Computed values

| Compound | System | Method | Remark | Result |
|---|---|---|---|---|
| hydroxylated β-Ga$_2$O$_3$(010) (5.8 terminal OH/nm², 5.8 bridging OH/nm²) | band of the Ga-O stretch of OH bonded to Ga (mixed with the antisymmetric Ga-O stretch of OH bonded to two Ga; the 3rd highest in wavenumber of 3 such; 2 modes per cell), 1.4 nm² per periodic cell | r2SCAN+rVV10 | noisy force constants | bond-projected interatomic force constant in Cartesian coordinates 10.4 eV/Å²; contribution of the assigned motion to the band 75 % |
| α-cristobalite SiO$_2$(101) slab bearing 4.9 single silanols (≡Si-OH) per square nanometer of surface | band of the Mo-H stretch of MoH bonded to three Cl and O (one mode per cell) at the reacting site after the step O-MoCl4* + SiH4 → O-MoHCl3* + SiH3Cl (earlier: MoCl5 binds at O-H and loses Cl as HCl), 1.6 nm² per periodic cell | r2SCAN+rVV10 | noisy force constants; the product may have lower forms | bond-projected interatomic force constant in Cartesian coordinates 15.3 eV/Å² |